Calculated properties

Compound & Symmetry & Case & Method & Calculated minimum direct band gap [eV] & experiment \\
\hline
AgInTe$_{2}$ & I$\bar{4}$2d & +1.5% uniaxial strain along [110] & DD-RSH-CAM & 1.067 & unstrained AgInTe2 (I-42d): smallest direct gap 1.12 eV (300 K, absorption) \\